Computed values

crystal & case & functional & S(products) − S(reactants) at 298 K and 1 bar [J/(mol K)] & ΔZPE_rxn [kJ mol⁻¹] \\
\hline
bimolecular gas-phase abstraction step H + MoO2I2 → MoO2I + HI & - & ωB97X-D3(BJ) & 59.0 & 9.9 \\
the gas-phase reaction CH3CH2OH + cyclo[CH2SiH2CH2SiH2] → CH3CH2OSiH2CH2SiH2CH3 & second reactant: a molecular model of a carbosilane ring of two Si; surface modeled: a low-k organosilicate & ωB97X-D3(BJ) & -137.6 & 6.2 \\